LDA gives an SnS-type monolayer of Pb2SSe (Pb and S above, Pb and Se below) (relaxed from a polar start) (remark: not checked against measurements; it has no polar well) a valence band maximum with respect to the top-surface vacuum level of -4.447 eV and a vacuum-aligned CBM (top-side vacuum reference) of -3.268 eV. RPBE gives Al hopping along the Ir/TiN coincidence interface (Ir(111) ∥ TiN(111), Ti-terminated) (domain-matched at 16:13 surface unit cells, 13.9° twist, TiN carrying strains of 0.8% and 0.8%) (remark: the same calculation in r2SCAN missed its lab check; an idealized interface; metastable, as the host can rebuild around the defect) a ΔE_seg (reference: most stable solute site in bulk Ir, negative = segregation favored) of -0.05 eV. harmonic transition-state theory on RPBE//rev-vdW-DF2 gives the reaction Ir(C2H4)2(Cp)* → Ir(cyclo[CCHCHCHCH])(C2H4)2* + H* on Ir(100) a base-10 logarithm of the forward reaction rate constant in s⁻¹ at 200 °C of 6.1, a base-10 logarithm of the forward reaction rate constant in s⁻¹ at 300 °C of 7.2, a base-10 logarithm of the forward reaction rate constant in s⁻¹ at 400 °C of 8.0 and a reactive sticking coefficient at 300 °C (log10) of -11.1. r2SCAN+rVV10 gives a surface Ge atom (bonded to 3 Ge, and to Zr of the adsorbate; 0.3 Å below the adsorbate-free surface's top heavy atom) beside the adsorbed product of the step Zr(NMe2)4 → Zr(NMe2)3* + NMe2* on clean Ge(100)-p(2×2) with buckled dimers (θ = 0.78 nm⁻²) (remark: the product may have lower forms) a d_min(Ge–Ge) of 2.46 Å, an upper end of the Ge–Ge bond-length range of 2.53 Å and a Ge–Zr bond length to the adsorbate of 2.72 Å. harmonic transition-state theory on RPBE//rev-vdW-DF2 gives the reaction Ru(dmbd)(CO)3* → Ru(CO)3* + dmbd* on Ru(10-15) precovered with 5.9 NH per nm² (1.69 nm² cell, dmbd: 2,3-dimethylbutadiene) (remark: the layer rearranges into a higher form than its reference, and a lower one may exist; an adsorbed state may be short-lived; the search may have missed a lower arrangement of the layer; may be too fast, as any rise to the separated fragments isn't counted) a base-10 logarithm of the forward reaction rate constant in s⁻¹ at 200 °C of 8.7, a base-10 logarithm of the forward reaction rate constant in s⁻¹ at 300 °C of 9.5 and a base-10 logarithm of the forward reaction rate constant in s⁻¹ at 400 °C of 10.1. r2SCAN+rVV10 gives the reaction Si-O + CH3OH → Si-OCH3 + H-O of one molecule with one Si-O bond in amorphous SiOCN with 11% H (modelled as Si40O40N18C10H14) (at one 1.68 Å bond picked for a low product, with the attacked Si bonded to 2 O, 1 N and 1 C, and the leaving O to 2 Si at an angle of 153° to the bond, with the molecule beside it, before it reacts) (remark: the glass is a bond-switching model) a Bader effective charge of the Si being attacked of 3.04 e, a Bader charge of the leaving oxygen of -1.63 e, a net atomic charge of the molecule's O from Bader analysis of -1.19 e and an atoms-in-molecules (AIM) net charge of the transferred hydrogen of 0.62 e. HSE06 gives Mn on Ga's site in β-Ga2O3 (C2/m) (charge -1, spin 5/2, on the Ga site with 6 O at a mean 2.00 Å, about Cs symmetry, nucleus: O with 3 Ga at 1.84 to 2.03 Å and 1 Mn at 2.25 Å, 2.25 Å from the atom with the most spin, mean of 3 alike) an integrated p spin density inside the atomic PAW sphere of 0.018 electrons. LAK with a full core hole on r2SCAN geometries gives the O atom (of those within 4 Å) whose 1s level changes most at an O vacancy (charge 0) in a-InGaZnO4 at a low density of 5.24 g/cm³ (remark: such values missed their lab check; a learned potential made the glass; some sites aren't minima in HSE06; some sites include a lasting rearrangement of the glass) a spectral centroid E_c of the O K-edge absorption over 528–548 eV at 1 eV broadening, calibrated using the measured ZnO peak and averaged over the 4 sites with 1 Ga + 2 Zn coordination of 538.56 eV, a spectral centroid E_c of the O K-edge absorption over 528–548 eV at 1 eV broadening, calibrated using the measured ZnO peak and averaged over the 3 sites with 1 Ga + 3 Zn coordination of 538.71 eV, a spectral centroid E_c of the O K-edge absorption over 528–548 eV at 1 eV broadening, calibrated using the measured ZnO peak and averaged over the 5 sites with 1 In + 2 Ga coordination of 538.56 eV, a centre of gravity of the oxygen K-edge absorption spectrum over 528–548 eV, with 1 eV broadening and calibration to the measured peak of ZnO, averaged across the 8 sites with 1 In, 1 Ga and 1 Zn as bonded neighbours of 538.50 eV, an average defect-induced shift in the oxygen K-edge absorption onset over 33 sites, each referenced to the same atom without the defect of -0.23 eV and an O K-edge absorption onset shift relative to the same atom without the defect, minimum over 33 sites of -1.02 eV. r2SCAN+rVV10 predicts that the reaction Zn-O + H2 → Zn-H + H-O of one molecule with one Zn-O bond in non-crystalline Zn2SiO4 (at one 2.01 Å bond picked for a low product, with the attacked Zn bonded to 5 O, and the leaving O to 1 Si and 2 Zn at angles of 95° and 140° to the bond, in the product) (remark: a learned potential made the glass; other bonds change too; reducing the cations instead may be far more favourable) has a Bader effective charge of the Zn being attacked of 1.18 e, a Bader charge of the leaving oxygen of -1.47 e, an AIM charge on the attacking hydrogen atom from the reactant molecule of -0.38 e and an atoms-in-molecules (AIM) net charge of the transferred hydrogen of 0.67 e. PBEsol ΔSCF on r2SCAN+rVV10 geometries gives an I atom (bonded to Si of the surface) of reacted HfI4 (split into HfI2 (on Ni and Si), I (on Ni) and I (on Si)) on clean NiSi(010) (Pnma setting, b the shortest axis) (θ = 0.89 nm⁻²) (remark: its lab check passed, but had no case like this; the thin slab distorts; the surface is metastable, as it has a lower form; other products may be lower) a binding energy of the I 3d5/2 photoemission line (zero at the Fermi level, calibrated using one measured line) of 619.30 eV. r2SCAN-D4//ωB97X-D3(BJ) predicts that the gas-phase insertion CuCl + SiHCl → Cu(SiHCl2) (remark: the same calculation in ωB97M-V missed its lab check on transition metals' reaction enthalpies) has a ΔH of reaction at 298 K of -254.1 kJ mol⁻¹. harmonic transition-state theory on r2SCAN+rVV10//rev-vdW-DF2 gives the reaction SiF* → F* + Si* on Si-terminated ZrSi2(021) (axes c < a < b) (remark: the same calculation in rev-vdW-DF2 missed its lab check on barriers) a base-10 logarithm of the forward reaction rate constant in s⁻¹ at 200 °C of -0.9, a base-10 logarithm of the forward reaction rate constant in s⁻¹ at 300 °C of 1.5, a base-10 logarithm of the forward reaction rate constant in s⁻¹ at 400 °C of 3.1 and a log10 of the reverse rate constant in s⁻¹ at 300 °C, per site at unit coverages of 1.5. GGA-PBEsol predicts that interstitial B at the Σ9 (221)[1-10] symmetric tilt grain boundary in CsCl-type NiAl (0.25 nm² of boundary per B atom, tensile test along the boundary normal at T = 0 K, in-plane lattice constants held fixed, 56-site bicrystal, shortest in-plane dimension 4.0 Å, boundary separation 14 Å) (remark: not checked against measurements; a lower structure of the boundary may exist; a rearranged structure's, as it gave way in part first, so it may depend much on the loading steps; usually a few % past an instability) has a highest normal stress reached in ideal tensile deformation of 19.4 GPa. RPBE//rev-vdW-DF2 gives scission of surface-bound Pt(C2H5)F5 into surface-bound PtF5 and C2H5 on Pt(111) (remark: only an estimate, as no saddle converged) an intrinsic activation energy of the surface step, from the adsorbed reactant of 2.04 eV. r2SCAN molecular dynamics predicts that the recoil ejection of MoCl from the surface of clean Mo(100) + 1.3 Cl/nm² (kick along the outward normal to the group MoCl as a whole with ligands that it shared with its neighbours, which has 9 Mo-Mo and 1 Cl-Mo bonds to the surface and whose Mo lies 2.11 Å below the highest atom, 0.79 nm² cell at 0 K) (remark: not checked against measurements) has an estimated residual outward kinetic energy of MoCl after escape, for a recoil energy of 8.232 eV of 0.32 eV and an estimated residual outward kinetic energy of MoCl after escape, for a recoil energy of 10.89 eV of 3.05 eV. r2SCAN ΔSCF on r2SCAN+rVV10 geometries predicts that a surface Zr atom (bonded to 6 O, and to C of the adsorbate; 1.2 Å below the adsorbate-free surface's top heavy atom) beside intact adsorbed MgCp2 on hydroxylated monoclinic ZrO2(-111), with 4.5 bridging OH per nm² (coverage 0.75 per nm²) (remark: its lab check passed, but had no case like this; partly dissociated, with a bond stretched by over 18%; a bond of the surface opens; less sure for a transition metal in a compound) has a Zr 3d5/2 BE shift from the substrate line (initial-state part only) of 0.26 eV. LC-ωPBE-D3(BJ)/SMD//B3LYP-D4 predicts that the aqueous reaction H10F2N4Si4 (SMILES F[Si]1(F)N[SiH2]N[SiH2]N[SiH2]N1) + H2O → SiF2(OH)(NHSiH2NHSiH2NHSiH2NH2) (1 molar in pure water, molecules treated as undissociated, explicit solvent omitted) (remark: checked against only a few measurements) has a ΔG_rxn at 25 °C of -18.3 kJ mol⁻¹. PBEsol on r2SCAN geometries gives Y diffusion via vacancies in ScAl (Pm-3m, no. 221) (substitutional on the Sc site, paired with V_Sc) (remark: the same calculation in r2SCAN missed its lab check; the whole cell distorts, so it may depend on the cell's size; an upper bound) a diffusion activation energy at constant vacancy concentration of 1.59 eV. optB86b-vdW on r2SCAN geometries predicts that an In dopant on a Si site in dinickel silicide (Pnma, no. 62) (rich limits from the elemental reference phases or the onset of spontaneous vacancy formation, neglecting secondary compound phases) (remark: not checked against measurements) has an In impurity formation energy in the Ni-rich limit, referenced to bulk In of 0.17 eV and an In impurity formation energy in the Si-rich limit, referenced to bulk In of 1.78 eV. HSE06 gives the complex formed by a Hf dopant on an Al site and a Ti dopant on an Al site in w-aluminum nitride (charge 0, spin 1, about C1 symmetry, nucleus: Ti with 4 N at 1.99 to 2.11 Å, part of the defect and with the most spin) a N↑ − N↓ in the atom's Voronoi cell of 1.262 electrons, a spin-up minus spin-down s occupation in the atom's PAW sphere of 0.013 electrons, an integrated p spin density inside the atomic PAW sphere of 0.030 electrons and a d-projected spin magnetization within the atom's PAW sphere of 1.069 electrons. GGA-PBEsol predicts that the S interstitial in cuprite cuprous oxide (in the lowest-energy configuration along its migration path) (remark: a rival form or path lies close; depends on the cell's size; not checked against measurements) has a V_rel (q = 0) of 17.3 Å^3. r2SCAN+rVV10 gives one Ar atom in non-crystalline Ta3N5 (at one cell's bottleneck, in a ring of 5 Ta and 5 N atoms, centred 1.78 Å from the nearest atom of the undisturbed glass, closest contact Ar to N 2.44 Å) (remark: not checked against measurements; a learned potential made the glass; bonds of the glass change; a lower path may be missing) a permeation activation energy E_P (maximum along the most favorable pathway through the glass, measured from the free gas) of 5.70 eV and a ZPE-corrected minus uncorrected permeation barrier of 0.04 eV. r²SCAN predicts that an O atom (bonded to 1 In and 3 Ga at 1.90 to 2.19 Å) in indium gallium oxide (amorphous, 1 In per 2 Ga) (no defects, quench #7) (remark: such values missed their lab check; a learned potential made the glass; the sign means little, as η is near 1) has a ¹⁷O quadrupolar coupling constant C_Q of 2.76 MHz and an asymmetry parameter of the nuclear quadrupole interaction of 0.91. DD-r2SCAN gives the Ta interstitial in wurtzite gallium nitride (spin state with total moment 1 μB for defect charge +4 and 0 μB for defect charge +3, metastable form of the defect at charge +3) (remark: the same atoms are lower as another defect; an unsure charge correction) a (4+/3+) CTL above the VBM of 1.55 eV and a (4+/3+) CTL below the CBM of 2.14 eV.